Relaxed structures from a DFT study of an N vacancy near the interface of Si3N4 on the polar faces of Al0.25Ga0.75N

They can include metastable forms and reference structures, such as a clean host or a free molecule. Learned potentials proposed many of the starting structures, and made any amorphous part.

A reaction's end (Al20Ga55H22N145Si50, charge +2), relaxed in HSE06:
292
Lattice="11.4786 0 0 -0.4415 11.4701 0 -0.3003 -0.2072 23.7841" pbc="T T T"
H 7.316 10.301 0.01
N 10.205 1.208 0.463
N 0.032 6.616 0.612
N 9.181 4.41 0.684
N 6.996 1.977 0.778
N 3.847 2.714 0.825
N 0.761 3.528 0.84
N 6.099 5.025 0.769
N 10.567 9.678 0.838
N 4.307 11.071 0.758
N 1.642 0.414 0.933
N 3.102 5.809 0.936
N 8.312 7.372 0.925
N 5.248 8.04 0.917
N 2.124 8.895 0.87
N 7.479 10.416 0.997
Ga 8.738 2.496 1.26
Al 9.258 10.969 1.329
Ga 6.549 0.273 1.424
Ga 3.363 0.892 1.441
Al 0.418 1.677 1.361
Ga 5.7 3.184 1.411
Ga 10.951 4.852 1.439
Ga 1.804 7.05 1.424
Ga 10.134 7.868 1.383
Al 0.842 10.193 1.437
Ga 2.596 4.1 1.469
Ga 7.839 5.575 1.461
Al 4.763 6.268 1.463
Ga 3.905 9.327 1.508
Ga 6.989 8.63 1.556
N 9.231 10.938 3.238
N 0.365 1.754 3.27
N 8.795 2.513 3.253
N 10.967 4.838 3.335
N 10.104 7.841 3.32
N 0.865 10.079 3.337
N 6.531 0.203 3.364
N 3.498 0.953 3.379
N 5.669 3.317 3.357
N 2.583 4.055 3.407
N 7.83 5.545 3.374
N 4.826 6.325 3.376
N 1.74 7.107 3.394
N 3.902 9.321 3.425
N 6.952 8.611 3.456
Ga 1.692 0.447 3.93
Ga 10.104 1.242 3.948
Ga 7.002 2.008 3.939
Al 3.048 5.824 3.947
Ga 10.552 9.652 3.948
Ga 3.91 2.752 3.995
Ga 0.812 3.514 3.979
Ga 9.202 4.281 3.969
Al 6.091 5.053 3.982
Ga -0.03 6.604 4.014
Ga 8.33 7.34 3.997
Al 5.218 8.076 4.022
Al 2.143 8.857 4.011
Ga 7.457 10.434 3.977
Ga 4.35 11.142 4.04
N 1.699 0.459 5.896
N 10.102 1.226 5.896
N 6.992 1.954 5.904
N 3.9 2.746 5.932
N 0.78 3.539 5.928
N 9.253 4.295 5.911
N 6.11 5.038 5.864
N 3.003 5.838 5.862
N 8.337 7.357 5.925
N 5.195 8.125 5.897
N 2.167 8.851 5.906
N 10.54 9.651 5.892
N 7.426 10.453 5.923
N -0.028 6.555 5.955
N 4.372 11.127 5.986
Al 6.551 0.21 6.535
Ga 8.765 2.493 6.519
Ga 5.673 3.254 6.537
Ga 2.574 4.045 6.529
Al 10.986 4.796 6.53
Ga 7.875 5.553 6.504
Ga 4.78 6.317 6.521
Al 1.726 7.092 6.498
Ga 10.115 7.872 6.54
Ga 6.977 8.642 6.508
Al 3.899 9.362 6.527
Ga 9.213 10.916 6.546
Ga 3.458 0.961 6.567
Ga 0.389 1.733 6.563
Ga 0.837 10.146 6.554
N 6.539 0.212 8.438
N 10.993 4.784 8.426
N 7.83 5.548 8.438
N 1.729 7.093 8.387
N 3.926 9.326 8.417
N 3.426 0.997 8.53
N 0.421 1.693 8.534
N 8.76 2.496 8.461
N 5.635 3.278 8.494
N 2.614 4.002 8.487
N 4.831 6.311 8.479
N 10.107 7.907 8.48
N 6.947 8.623 8.451
N 0.852 10.191 8.527
N 9.213 10.912 8.496
Ga 9.199 4.304 9.028
Al 6.109 5.028 9.048
Ga -0.036 6.598 9.019
Ga 8.313 7.355 9.01
Al 5.225 8.086 9.026
Ga 10.091 1.231 9.107
Ga 6.983 1.993 9.091
Al 3.902 2.753 9.099
Ga 0.845 3.509 9.125
Ga 3.025 5.81 9.082
Ga 2.158 8.855 9.106
Ga 7.429 10.404 9.077
Ga 4.313 11.13 9.059
Al 1.724 0.452 9.171
Ga 10.563 9.692 9.178
N 6.129 4.996 10.944
N -0.017 6.638 10.948
N 8.339 7.376 10.922
N 5.212 8.081 10.917
N 3.906 2.759 11.004
N 9.193 4.306 10.957
N 2.967 5.835 11.031
N 7.432 10.404 11.043
N 4.264 11.044 11.004
N 1.7 0.453 11.112
N 10.073 1.288 11.055
N 7.039 1.971 11.068
N 0.818 3.491 11.126
N 2.179 8.805 11.081
N 10.562 9.754 11.203
Ga 10.967 4.859 11.504
Ga 4.783 6.266 11.542
Ga 6.468 0.157 11.583
Al 0.354 1.707 11.647
Al 8.788 2.568 11.57
Ga 5.675 3.227 11.619
Ga 7.859 5.615 11.57
Ga 10.094 7.901 11.569
Ga 6.981 8.593 11.552
Al 3.929 9.262 11.593
Ga 3.494 0.967 11.692
Al 1.675 7.067 11.655
Ga 9.132 11.017 11.729
Ga 2.6 4.052 11.755
Ga 0.942 10.113 11.851
H 0.237 1.513 13.231
H 3.83 1.156 13.309
N 6.066 -0.028 13.413
N 8.948 2.928 13.383
N 10.791 5.197 13.444
N 4.999 6.094 13.446
N 6.974 8.275 13.448
N 8.077 5.767 13.497
N 1.396 7.145 13.535
N 9.983 7.822 13.469
N 2.937 4.254 13.642
N 4.058 8.672 13.561
N 5.556 3.135 13.725
N 8.996 -0.015 13.809
N 1.583 9.816 13.837
H -0.015 4.537 13.851
Si 9.145 4.553 13.91
H 4.269 9.612 13.935
H 6.524 3.374 13.96
Si -0.222 6.848 14.044
Si 8.392 7.411 13.979
Si 5.489 7.599 14.026
Si 4.54 4.639 14.188
H 0.42 2.637 14.265
Si 2.39 8.332 14.299
H 9.284 10.95 14.345
Si 5.54 1.322 14.4
Si 6.924 11.183 14.475
Si 8.805 1.699 14.55
N 0.535 3.353 15
N 7.217 1.378 15.117
Si 2.165 3.857 15.088
Si 0.922 10.578 15.136
N 1.513 0.784 15.397
N 9.194 4.291 15.581
N 10.698 10.588 15.585
N 3.355 2.734 15.716
N 5.705 7.638 15.747
N 8.472 7.89 15.697
N 4.628 0.45 15.78
N 10.069 1.78 15.769
N -0.405 6.807 15.818
N 6.562 10.18 15.789
N 4.672 4.843 15.926
Si 10.58 3.392 15.988
N 2.81 8.016 16.012
Si -0.111 0.769 16.133
Si 3.01 1.173 16.16
H 9.021 5.074 16.192
N 1.918 5.239 16.208
Si 7.032 8.602 16.271
Si 9.806 7.619 16.708
Si 4.391 7.919 16.727
Si 4.513 3.364 16.832
Si 0.396 5.64 16.8
N 1.343 10.034 16.809
Si 5.25 10.866 16.771
H 6.376 2.063 16.883
Si 3.414 5.415 17.009
Si -0.303 10.19 17.197
N 11.053 4.196 17.419
N 4.254 9.544 17.414
Si 2.538 9.109 17.462
N 5.672 2.375 17.561
H 6.854 6.042 17.695
N 2.56 1.394 17.798
N 10.444 8.838 17.849
N -0.126 0.308 17.879
N 9.434 6.458 17.912
N 4.044 6.703 17.928
N 6.839 0.133 18.02
N 7.116 8.78 17.994
N 3.471 4.057 18.056
H 0.486 6.624 18.124
H 1.985 0.671 18.199
H 8.745 2.216 18.674
Si 7.967 6.011 18.657
Si 7.377 10.382 18.706
Si 2.666 2.773 18.789
Si 10.123 3.927 18.895
Si 5.912 1.306 18.98
N 9.71 2.252 18.983
N 8.436 4.473 19.242
Si 10.575 6.596 19.164
Si 10.386 0.703 19.283
N 2.028 8.78 19.258
N 8.995 10.677 19.33
Si 10.14 9.329 19.521
Si 4.344 6.292 19.607
Si 6.539 8.154 19.557
N 4.97 -0.045 19.792
N 1.312 3.101 19.843
N -0.393 5.125 19.802
N 3.837 2.343 19.951
N 5.459 4.931 19.997
N 7.567 6.912 20.088
N 4.92 7.932 20.088
N 6.428 2.507 20.195
N 2.57 5.975 20.195
N 10.013 7.784 20.203
N 6.647 9.783 20.151
N 2.148 0.381 20.348
Si 7.155 4.062 20.307
Si 1.687 10.151 20.42
Si 1.162 4.725 20.503
Si 1.954 7.526 20.461
N -0.032 9.941 20.494
Si 3.787 0.794 20.626
Si 4.928 3.396 20.597
Si 4.806 9.778 20.614
Si 1.129 1.652 20.918
N 11.003 0.958 21.002
H -0.394 10.77 20.989
Si 8.744 7.388 21.334
N 3.107 9.819 21.482
H 0.22 8.356 21.608
N 0.765 7.496 21.716
Si 7.276 10.121 21.753
N 8.377 0.301 22.004
N 7.37 4.339 22.033
N 8.252 8.785 22.127
N 0.761 4.872 22.189
N 9.579 6.042 22.218
N 5.52 10.148 22.22
N 4.062 0.929 22.306
N 4.536 3.643 22.251
H 7.578 0.842 22.351
Si 9.819 1.269 22.399
N 1.687 2.338 22.391
N 10.13 3.058 22.367
H 5.479 6.131 22.384
Si -0.171 6.253 22.631
Si 8.973 4.408 22.711
Si 5.779 4.749 22.812
Si 4.052 10.822 22.807
Si 3.442 2.416 22.898
Si 0.382 3.372 22.911
H 1.876 8.662 23.636
H 10.212 9.45 23.601
H 7.963 7.309 23.7
H 4.98 7.881 23.683

A reaction's end (Al20Ga55H22N145Si50, charge +2), relaxed in HSE06:
292
Lattice="11.4786 0 0 -0.4415 11.4701 0 -0.3003 -0.2072 23.7841" pbc="T T T"
H 7.335 10.267 0.027
N 10.202 1.199 0.476
N 0.027 6.615 0.595
N 9.17 4.402 0.685
N 6.993 1.976 0.784
N 3.838 2.721 0.825
N 6.092 5.026 0.77
N 10.564 9.674 0.841
N 4.303 11.077 0.756
N 1.638 0.413 0.941
N 0.751 3.516 0.853
N 3.097 5.805 0.943
N 8.307 7.368 0.939
N 5.246 8.041 0.92
N 2.122 8.893 0.857
N 7.476 10.413 1.013
Ga 8.737 2.491 1.261
Al 9.255 10.963 1.338
Ga 6.545 0.269 1.421
Ga 3.361 0.895 1.437
Al 0.41 1.668 1.373
Ga 5.694 3.184 1.408
Ga 10.943 4.854 1.431
Ga 1.797 7.049 1.408
Ga 10.133 7.862 1.378
Al 0.842 10.188 1.433
Ga 2.587 4.098 1.473
Ga 7.835 5.572 1.463
Al 4.757 6.269 1.464
Ga 3.901 9.33 1.497
Ga 6.986 8.626 1.566
N 9.232 10.934 3.247
N 0.363 1.75 3.281
N 8.794 2.51 3.257
N 10.964 4.837 3.331
N 10.104 7.839 3.32
N 0.865 10.075 3.336
N 6.531 0.201 3.366
N 3.497 0.953 3.379
N 5.667 3.317 3.358
N 2.579 4.053 3.411
N 7.828 5.542 3.378
N 4.825 6.324 3.378
N 1.738 7.106 3.388
N 3.901 9.32 3.42
N 6.95 8.608 3.466
Ga 1.693 0.442 3.928
Ga 7 2.006 3.936
Al 3.045 5.824 3.941
Ga 10.553 9.648 3.947
Ga 10.102 1.238 3.951
Ga 3.908 2.75 3.993
Ga 0.808 3.513 3.978
Ga 9.201 4.279 3.968
Al 6.089 5.051 3.982
Ga -0.03 6.602 4.01
Ga 8.331 7.337 3.995
Al 5.215 8.075 4.021
Al 2.143 8.853 4.006
Ga 7.455 10.431 3.977
Ga 4.349 11.141 4.036
N 1.701 0.457 5.897
N 10.103 1.224 5.901
N 6.993 1.953 5.905
N 3.901 2.745 5.933
N 0.78 3.538 5.93
N 9.255 4.294 5.913
N 6.111 5.038 5.866
N 3.004 5.838 5.861
N 8.339 7.355 5.926
N 5.195 8.124 5.898
N 2.169 8.849 5.906
N 10.543 9.648 5.895
N 7.427 10.451 5.926
N -0.027 6.554 5.955
N 4.373 11.126 5.986
Al 6.552 0.208 6.531
Ga 8.766 2.492 6.518
Ga 5.674 3.253 6.534
Ga 2.576 4.045 6.524
Al 10.987 4.796 6.528
Ga 7.877 5.553 6.503
Ga 4.78 6.316 6.519
Al 1.727 7.091 6.495
Ga 10.117 7.87 6.538
Ga 6.979 8.639 6.505
Al 3.901 9.36 6.524
Ga 9.215 10.913 6.544
Ga 3.459 0.96 6.563
Ga 0.391 1.731 6.56
Ga 0.839 10.144 6.552
N 6.543 0.209 8.437
N 10.995 4.787 8.427
N 7.833 5.549 8.44
N 1.733 7.093 8.387
N 3.931 9.323 8.417
N 3.43 0.996 8.529
N 0.425 1.693 8.535
N 8.764 2.495 8.463
N 5.64 3.278 8.495
N 2.619 4.002 8.486
N 4.834 6.311 8.48
N 10.111 7.906 8.482
N 6.952 8.619 8.45
N 0.856 10.19 8.53
N 9.218 10.91 8.497
Ga 9.202 4.304 9.024
Al 6.113 5.028 9.046
Ga -0.032 6.601 9.019
Ga 8.318 7.355 9.012
Al 5.232 8.085 9.027
Ga 10.096 1.229 9.103
Ga 6.987 1.99 9.086
Al 3.906 2.752 9.092
Ga 0.848 3.511 9.116
Ga 3.031 5.81 9.078
Ga 2.164 8.854 9.103
Ga 7.433 10.399 9.073
Ga 4.317 11.128 9.051
Al 1.727 0.452 9.169
Ga 10.568 9.69 9.177
N 6.135 4.997 10.944
N 8.348 7.376 10.928
N 5.223 8.081 10.923
N 3.912 2.758 11.001
N 9.198 4.307 10.957
N 2.975 5.835 11.031
N -0.011 6.642 10.952
N 7.44 10.397 11.039
N 4.269 11.043 10.998
N 1.706 0.457 11.118
N 10.081 1.286 11.053
N 7.045 1.966 11.065
N 0.822 3.498 11.118
N 2.19 8.804 11.079
N 10.57 9.751 11.206
Ga 10.971 4.863 11.495
Ga 4.79 6.268 11.544
Ga 6.477 0.148 11.573
Al 0.359 1.716 11.64
Al 8.794 2.566 11.559
Ga 5.684 3.225 11.614
Ga 7.865 5.616 11.569
Ga 10.1 7.903 11.578
Ga 6.992 8.59 11.565
Al 3.939 9.262 11.595
Ga 3.506 0.965 11.675
Ga 2.605 4.051 11.74
Al 1.685 7.068 11.652
Ga 9.137 11.014 11.725
Ga 0.951 10.111 11.848
H 0.241 1.574 13.23
H 3.89 1.162 13.313
N 6.065 -0.071 13.399
N 8.954 2.924 13.374
N 10.796 5.204 13.447
N 8.086 5.766 13.497
N 5 6.09 13.452
N 1.413 7.145 13.538
N 9.995 7.823 13.49
N 6.989 8.268 13.468
N 2.939 4.234 13.633
N 4.071 8.67 13.566
N 5.56 3.127 13.709
N 8.996 -0.03 13.79
H -0.003 4.545 13.833
N 1.59 9.817 13.82
Si 9.146 4.547 13.902
H 4.289 9.611 13.932
H 6.526 3.357 13.956
Si -0.201 6.855 14.039
Si 8.406 7.401 14.006
Si 5.499 7.593 14.04
H 0.377 2.692 14.234
Si 4.55 4.623 14.174
Si 2.404 8.34 14.301
H 9.288 10.946 14.335
Si 5.517 1.29 14.367
Si 8.789 1.678 14.522
Si 6.924 11.158 14.462
N 0.519 3.365 15.014
N 7.204 1.36 15.083
Si 2.179 3.808 15.072
Si 0.913 10.586 15.109
N 1.506 0.796 15.364
N 9.182 4.282 15.575
N 10.695 10.588 15.57
N 10.048 1.75 15.746
N 3.36 2.701 15.702
N 8.497 7.848 15.735
N 4.633 0.429 15.764
N 5.713 7.631 15.764
N 6.584 10.167 15.789
N 4.686 4.813 15.915
N -0.367 6.795 15.851
Si 10.538 3.346 15.985
N 2.814 8.015 16.015
Si -0.114 0.763 16.119
Si 3.009 1.139 16.147
H 8.983 5.053 16.192
N 1.94 5.218 16.186
Si 7.055 8.589 16.289
Si 0.359 5.475 16.627
Si 4.39 7.936 16.73
Si 4.504 3.333 16.826
Si 9.837 7.61 16.771
N 1.349 10.056 16.76
Si 5.272 10.866 16.766
H 6.371 2.057 16.87
Si 3.45 5.401 16.977
Si -0.294 10.204 17.191
N 11.038 4.149 17.41
N 4.263 9.557 17.399
Si 2.535 9.148 17.451
N 5.669 2.364 17.551
H 6.978 6.117 17.647
N 2.578 1.361 17.788
N -0.123 0.325 17.863
N 4.046 6.688 17.933
N 10.439 8.875 17.852
N 6.858 0.143 18.011
N 3.437 4.032 18.029
N 9.556 6.463 17.992
N 7.139 8.794 18.006
H 2.037 0.625 18.212
H 8.701 2.167 18.694
Si 8.041 6.05 18.667
Si 7.395 10.4 18.714
Si 2.643 2.737 18.787
Si 10.042 3.923 18.889
Si 5.921 1.309 18.976
N 9.674 2.239 18.969
H 2.354 5.559 18.996
N 8.376 4.463 19.197
N 2.048 8.815 19.175
Si 10.391 0.71 19.281
Si 10.703 6.672 19.303
N 9.004 10.697 19.337
Si 10.128 9.336 19.534
Si 4.449 6.375 19.605
Si 6.569 8.178 19.568
N 4.989 -0.009 19.781
N 1.25 3.021 19.814
N 10.981 5.049 19.821
Si 1.351 7.388 19.934
N 3.787 2.351 19.977
N 5.419 4.95 19.992
N 2.339 5.868 19.967
N 7.524 6.882 20.099
N 4.943 7.973 20.087
N 6.39 2.534 20.181
N 6.664 9.805 20.16
N 2.152 0.349 20.343
Si 7.122 4.085 20.294
N 9.877 7.842 20.25
Si 1.741 10.103 20.412
Si 0.998 4.59 20.516
N 0.009 9.906 20.47
Si 3.782 0.78 20.641
Si 4.889 3.407 20.596
Si 4.814 9.82 20.63
Si 1.124 1.597 20.923
N 10.994 0.93 21.01
H -0.354 10.701 21.015
Si 8.681 7.392 21.372
N 3.165 9.917 21.469
N 0.738 7.43 21.639
H 0.224 8.313 21.645
Si 7.258 10.124 21.782
N 8.374 0.298 22.021
N 7.348 4.342 22.023
N 4.509 3.675 22.248
N 0.726 4.832 22.197
N 9.547 6.029 22.224
N 8.149 8.751 22.204
N 5.532 10.192 22.23
N 4.074 0.966 22.314
H 7.58 0.832 22.393
Si 9.812 1.253 22.404
N 1.671 2.322 22.388
N 10.109 3.036 22.377
H 5.477 6.146 22.391
Si -0.19 6.248 22.6
Si 8.953 4.402 22.708
Si 5.767 4.759 22.813
Si 4.055 10.854 22.8
Si 3.429 2.434 22.895
Si 0.357 3.338 22.928
H 1.881 8.652 23.623
H 10.212 9.449 23.604
H 7.947 7.328 23.718
H 4.982 7.88 23.685
